DFT results

At the HSE06 on r2SCAN+rVV10 geometries level, non-polar orthorhombic (Pbcn) HfO2 with Mg on 3.12% of the cation sites, compensating vacancies on 1.56% of the O sites and uncompensated vacancies on 1.56% of the O sites (stress-free, one quasi-random Hf31MgO62 cell) (remark: not checked against measurements) shows a calculated electronic band gap (counting any defect levels) of 2.59 eV.
According to HSE06 on r2SCAN+rVV10 geometries, Ruddlesden-Popper Sr4Zr3O10 ((001) film at +2% biaxial strain, space group P21/c) (remark: not checked against measurements; the Ruddlesden-Popper cell can't hold tilts that may lower it) has a calculated electronic band gap of 5.13 eV.
At the r2SCAN+rVV10 level, the tetragonal P42/nmc phase of Hf0.5Zr0.5O2 with Sr on 3.12% of the cation sublattice, 1.56% of O sites vacant for charge compensation and a further 3.12% vacant without compensation (fully relaxed, single Zr16Hf15SrO61 SQS) (remark: not checked against measurements; the tetragonal cell is distorted, and is tetragonal only on average) shows a calculated electronic band gap (counting any defect levels) of 1.50 eV.
At the HSE06 on r2SCAN+rVV10 geometries level, La/Na-substituted SrZrO3 in the perovskite structure (1 Sr-site La and 1 Sr-site Na per 8 f.u.) (lowest in energy of the configurations tested, no applied stress, space group Pm) (remark: not checked against measurements) shows a calculated electronic band gap of 5.45 eV.
At the HSE06 on r2SCAN+rVV10 geometries level, yttrium and fluorine co-doped monoclinic Hf0.5Zr0.5O2 (P21/c) with cation-site and anion-site dopant fractions of 12.5% and 6.25% respectively (fully relaxed, single Hf14Zr14Y4O60F4 SQS) (remark: not checked against measurements) shows a calculated electronic band gap (counting any defect levels) of 5.56 eV.
According to HSE06 on r2SCAN+rVV10 geometries, rutile TiO2 with 2 Zn for Ti and 4 Sb for Ti in 12 formula units (lowest arrangement found, stress-free, space group Cmmm) (remark: not checked against measurements) has a calculated electronic band gap of 3.34 eV.
According to HSE06 on r2SCAN+rVV10 geometries, tetragonal (P42/nmc) Hf0.5Zr0.5O2 with Se on 3.12% of the anion sites (stress-free, one quasi-random Hf16Zr16O62Se2 cell) (remark: not checked against measurements; the tetragonal cell is distorted, and is tetragonal only on average) has a calculated electronic band gap (counting any defect levels) of 3.75 eV.
At the HSE06 on r2SCAN+rVV10 geometries level, Ca5Zr4O13 (#36) shows a calculated electronic band gap of 5.72 eV.
At the HSE06 on r2SCAN+rVV10 geometries level, ZnO in the flat-layer P6_3/mmc-type hexagonal structure (planarity imposed), cation sites 8.33% occupied by Al and 4.17% vacant for charge neutrality (fully relaxed, single Zn42Al4O48 SQS) (remark: this method missed its lab check) shows a calculated electronic band gap (counting any defect levels) of 2.78 eV.
According to HSE, Pca2₁ Hf0.5Zr0.5O2:C (1.56% anion-site substitution, 1.56% of O sites vacant for charge compensation) (fully relaxed, single Hf16Zr16CO62 SQS) (remark: not checked against measurements) has a calculated electronic band gap (counting any defect levels) of 3.75 eV.
According to r2SCAN+rVV10, magnesium and tungsten co-doped HfO2, antipolar orthorhombic phase (Pbca), at 6.25% and 6.25% of cation sites, respectively (fully relaxed, single Hf28Mg2W2O64 SQS) (remark: not checked against measurements) has a calculated electronic band gap (counting any defect levels) of 2.89 eV.
At the HSE06 on r2SCAN+rVV10 geometries level, wurtzite ZnO with Li on 8.33% of the cation sites and Sc on 8.33% of the cation sites (stress-free, one quasi-random Zn40Li4Sc4O48 cell) (remark: this method missed its lab check) shows a calculated electronic band gap (counting any defect levels) of 2.77 eV.
At the HSE06 on r2SCAN+rVV10 geometries level, polar orthorhombic Hf0.5Zr0.5O2 (space group 29) with cation-site Eu at 6.25% and compensating O vacancies on 1.56% of the O sublattice (no applied stress, Hf15Zr15Eu2O63 quasirandom supercell (one configuration), homogeneous reversal via polar-spacer layer interchange) (remark: 4f levels left out) shows a calculated electronic band gap (at the transition state) of 5.15 eV.
According to DD-PBE0 on r2SCAN+rVV10 geometries, Ruddlesden-Popper Sr5Ti4O13 with 1 Sn for Ti in 2 formula units (stress-free, space group C2) (remark: not checked against measurements) has a calculated electronic band gap of 3.49 eV.
According to HSE06 on r2SCAN+rVV10 geometries, wurtzite ZnO with Ga on 8.33% of the cation sites and compensating vacancies on 4.17% of the cation sites (stress-free, one quasi-random Zn42Ga4O48 cell) (remark: this method missed its lab check) has a calculated electronic band gap (counting any defect levels) of 2.32 eV.
According to HSE06 on r2SCAN+rVV10 geometries, ZnO in the flat-layer P6_3/mmc-type hexagonal structure (planarity imposed), cation sites 4.17% occupied by Y and 2.08% vacant for charge neutrality (fully relaxed, single Zn45Y2O48 SQS) (remark: this method missed its lab check) has a calculated electronic band gap (counting any defect levels) of 2.73 eV.
At the HSE06 on r2SCAN+rVV10 geometries level, lanthanum and niobium co-doped HfO2, antipolar orthorhombic phase (Pbca), at 6.25% and 6.25% of cation sites, respectively (epitaxial constraint: polar phase (001), biaxial strain +2%, orientation of lowest energy for this phase, 1 SQS, Hf28La2Nb2O64) (remark: not checked against measurements) shows a calculated electronic band gap (counting any defect levels) of 4.40 eV.
At the HSE06 on r2SCAN+rVV10 geometries level, wurtzite AlN alloyed with Mg and Ti at 8.33% and 8.33% of the cation sites, respectively ((0001) film, biaxial strain ε = -1%, one Al40Mg4Ti4N48 quasirandom cell, lowest-lying unconstrained +P to −P path found, 48 f.u.) shows a calculated electronic band gap (at the transition state) of 3.17 eV.
At the HSE06 on r2SCAN+rVV10 geometries level, polar orthorhombic Hf0.5Zr0.5O2 (space group 29) with cation-site Ag at 6.25% and compensating O vacancies on 4.69% of the O sublattice (fully relaxed, single Hf15Zr15Ag2O61 SQS) (remark: not checked against measurements) shows a calculated electronic band gap (counting any defect levels) of 3.98 eV.
At the HSE06 on r2SCAN+rVV10 geometries level, cation-codoped polar orthorhombic ZrO2 containing Zn (3.12% of cation sites) and Mo (3.12% of cation sites) (no applied stress, one quasirandom Zr30ZnMoO64 supercell, single-domain homogeneous reversal by way of the T phase (P4_2/nmc)) shows a calculated electronic band gap (at the transition state) of 3.50 eV.
At the HSE06 on r2SCAN+rVV10 geometries level, the P21/c monoclinic phase of HfO2 with Cr dopants at 12.5% of cation sites and charge-neutralizing O vacancies at 3.12% of sites (fully relaxed, single Hf28Cr4O62 SQS) (remark: not checked against measurements) shows a calculated electronic band gap (counting any defect levels) of 3.49 eV.
At the HSE06 on r2SCAN+rVV10 geometries level, Y/V co-substituted Hf0.5Zr0.5O2 (monoclinic, P21/c) with cation fractions of 9.38% and 9.38%, respectively (fully relaxed, single Hf13Zr13Y3V3O64 SQS) (remark: not checked against measurements) shows a calculated electronic band gap (counting any defect levels) of 3.39 eV.
According to HSE06 on r2SCAN+rVV10 geometries, LaLuO3 with the perovskite structure (biaxially strained (111) film, ε = -2%, space group P21/c) (remark: not checked against measurements; 4f levels left out) has a calculated electronic band gap of 6.52 eV.
At the HSE06 on r2SCAN+rVV10 geometries level, polar orthorhombic Hf0.5Zr0.5O2 (space group 29) with cation-site Sr at 3.12% and compensating O vacancies on 1.56% of the O sublattice ((001) film, 0% biaxial strain, one Zr16Hf15SrO63 SQS) (remark: not checked against measurements) shows a calculated electronic band gap (counting any defect levels) of 5.16 eV.
According to HSE06 on r2SCAN+rVV10 geometries, polar orthorhombic ZrO2 (space group 29) with cation-site Ca at 6.25% and compensating O vacancies on 3.12% of the O sublattice ((111) film, biaxial strain ε = 0%, one Zr30Ca2O62 quasirandom cell, lowest-lying unconstrained +P to −P path found, 32 f.u.) (remark: the polar phase is strongly distorted) has a calculated electronic band gap (at the transition state) of 4.88 eV.
According to LDA, antipolar Pbca-ZrO2 with 12.5% of the host cations replaced by gallium and 3.12% of the oxygen sites left vacant to compensate (epitaxial constraint: polar phase (001), biaxial strain -2%, orientation of lowest energy for this phase, 1 SQS, Zr28Ga4O62) (remark: not checked against measurements) has a calculated electronic band gap (counting any defect levels) of 3.60 eV.
At the HSE06 on r2SCAN+rVV10 geometries level, non-polar orthorhombic (Pbcn) HfO2 with Y on 6.25% of the cation sites and Mo on 3.12% of the cation sites (stress-free, one quasi-random Hf29Y2MoO64 cell) (remark: not checked against measurements) shows a calculated electronic band gap (counting any defect levels) of 3.69 eV.
According to GGA-PBEsol, polar orthorhombic Hf0.5Zr0.5O2 (space group 29) with cation-site Gd at 12.5% and compensating O vacancies on 3.12% of the O sublattice (epitaxial constraint: polar phase (001), biaxial strain -2%, orientation of lowest energy for this phase, 1 SQS, Hf14Zr14Gd4O62) (remark: not checked against measurements; 4f levels left out) has a calculated electronic band gap (counting any defect levels) of 3.74 eV.
According to HSE06 on r2SCAN+rVV10 geometries, antipolar orthorhombic (Pbca) Hf0.5Zr0.5O2 with N on 3.12% of the anion sites and F on 3.12% of the anion sites (stress-free, one quasi-random Hf16Zr16O60N2F2 cell) (remark: not checked against measurements) has a calculated electronic band gap (counting any defect levels) of 5.08 eV.
According to HSE06 on r2SCAN+rVV10 geometries, B/Gd co-doped rocksalt AlN with 8.33% B and 8.33% Gd on the cation sites (fully relaxed, single Al40B4Gd4N48 SQS) (remark: this method missed its lab check; 4f levels left out) has a calculated electronic band gap (counting any defect levels) of 3.94 eV.
At the GGA-PBEsol level, (Ca, Zr) co-doped layered hexagonal AlN with 8.33% Ca and 8.33% Zr on the cation sites, layers held flat (pinned to the wurtzite polymorph's (0001) surface mesh, biaxial in-plane strain of +2%, cation disorder from a single Al40Ca4Zr4N48 SQS) (remark: the same calculation in HSE06 missed its lab check) shows a calculated electronic band gap (counting any defect levels) of 1.52 eV.
According to HSE06 on r2SCAN+rVV10 geometries, wurtzite AlN alloyed with Ca and Ti at 16.7% and 16.7% of the cation sites, respectively ((0001) film, 0% biaxial strain, one Al32Ca8Ti8N48 SQS) (remark: this method missed its lab check) has a calculated electronic band gap (counting any defect levels) of 2.48 eV.